Formula	System	Functional	Remark	Shortest P_ads–Ti_surf bond distance [Å]
PCl3 on bare C54-phase TiSi2(001)	adsorbed as the whole molecule, 0.64 per square nanometre	rev-vdW-DF2	the thin slab distorts; the surface is metastable, as it has a lower form; at best metastable, as a reacted form is lower in r2SCAN+rVV10	2.44